DFT results

[SevenNet-l3i5 (machine-learned potential)] PdZn5 (Amm2): volume = 14.8 Å³/atom
[MEAM (force field)] CoNi7 (Fm-3m): volume = 11.0 Å³/atom